When KScSSe [R3m] is calculated with GGA-PBEsol, the B0 is 49 GPa. We ran SevenNet-l3i5 (machine-learned potential) on VNbMoMn [P42/mmc] and found that its B0 is 195 GPa. When B2 CuTi [Pm-3m] is calculated with SevenNet-l3i5 (machine-learned potential), the B0 is 131 GPa. When KHgH₃ [Pm3̄m] is calculated with HSE12s, the B0 is 44 GPa. When Cu₂GaInO₄ [P3̄m1] is calculated with SevenNet-l3i5 (machine-learned potential), the B0 is 140 GPa. We ran PET-OMat-S (machine-learned potential) on Hf₂Ir₂Co₂SnAl [P4̄m2] and found that its B0 is 179 GPa. When BaPdAuGa [R3m] (constrained to the BaPdCuGa lattice) is calculated with SevenNet-0 (machine-learned potential), the B0 is 77 GPa. When Ag3Rh3Cu6Al4 [Cm] is calculated with MACE-MPA-0 (machine-learned potential), the B0 is 127 GPa. When Sc₂InAgSe₄ [P2/m] is calculated with PET-MAD-S 1.6 (machine-learned potential), the B0 is 50 GPa. When BaCrV2O8 [P-3m1] is calculated with PET-OMat-S (machine-learned potential), the B0 is 62 GPa. When Hf4Mo [R-3m] is calculated with PET-OMat-S (machine-learned potential), the B0 is 113 GPa. We ran PET-OMat-S (machine-learned potential) on Sc₂CrIr₉ [P4/mmm] and found that its B0 is 245 GPa. When NbNi₂ [I4/mmm] is calculated with r²SCAN, the B0 is 217 GPa. When La₃FeIn [Pm3̄m] is calculated with r²SCAN, the B0 is 50 GPa. We ran PET-OMat-S (machine-learned potential) on Ca₂TiBiSe₆ [R3̄] and found that its B0 is 45 GPa. We ran r²SCAN on MgZrRhIn [F4̄3m] and found that its B0 is 124 GPa. When CdHg₂Zn₂Se₅ [R3m] is calculated with MACE-MPA-0+D3(BJ) (machine-learned potential), the B0 is 51 GPa. When PdCu₂Zn₂ [R3̄m] is calculated with HSE06, the B0 is 122 GPa. We ran PET-OMat-S (machine-learned potential) on Fe2Ir [C2/m] and found that its B0 is 169 GPa. When Mn5Co6Ge [Immm] is calculated with GGA-PBEsol, the B0 is 225 GPa. We ran PET-OMat-S (machine-learned potential) on CaSrZn₂Sn₂ [P3̄m1] and found that its B0 is 39 GPa. When Sr₄Bi₂S [I4/mmm] is calculated with MACE-MPA-0 (machine-learned potential), the B0 is 26 GPa. When Zr6O2N [P-31m] (on the lattice of Zr6C2N) is calculated with r²SCAN, the B0 is 136 GPa. When NiAgRu₆ [P2/m] is calculated with r²SCAN, the B0 is 265 GPa.